With r²SCAN, we obtain for In2CrSiO8 (space group Amm2, No. 38) a calculated E_g of 1.53 eV.
Calculations on gallium aluminum sulfide (GaAlS3) (space group C2/m, No. 12) with HSE06+D3 yield a calculated E_g of 2.63 eV.